Calculated properties

compound  space group  method  result
C12H15Cl3NO5P  P21  r2SCAN+rVV10  volume 9.9 Å³/atom
orthorhombic Ca6GaGe2  Immm  r2SCAN  plasma frequency 2.07 eV; rms Fermi velocity 3.20 ×10⁵ m/s; resistivity times mean free path 53.1 ×10⁻¹⁶ Ω m²; lowest plasma frequency 1.08 eV; highest plasma frequency 3.22 eV; resistivity times mean free path along best axis 33.0 ×10⁻¹⁶ Ω m²
NaPuVBr6  P-31c  r2SCAN+U+rVV10  volume 30.2 Å³/atom
rhombohedral La2Ni3Rh  R-3m  r2SCAN  mean interband ε2 from 800 to 2500 nm 41
orthorhombic YbCmTe3  Cmcm  HSE06  computed band gap 0.00 eV
Mn2VO9  P21  r2SCAN+U+rVV10  field gradient Vzz (V) -3.13 ×10²¹ V/m²; field gradient's asymmetry (V) 0.77; quadrupole coupling size (V) 3.94 MHz; highest NQR line (V) 0.791 MHz
rhombohedral Cs2Zn3NpF12  R-3m  r2SCAN shifted to the HSE06 gap  refractive index at 589 nm (across c) 1.49; refractive index at 589 nm (along c) 1.47
hexagonal CoRh3  P6_3/mmc  r2SCAN  interband ε2 (3 eV) 19; interband ε2 (5 eV) 5.7